Simulation summary

Pt8Al21 (I41/a)
functional: r2SCAN+rVV10//rev-vdW-DF2
harmonic formation enthalpy at 298 K: -0.791 eV per atom

NiO (R-3m)
functional: optB88-vdW//rev-vdW-DF2
remark: not checked against measurements; open d shells are described poorly without a U
heat of formation at 298 K from solid nickel and O2 gas at 1 bar, with harmonic phonons: -0.848 eV per atom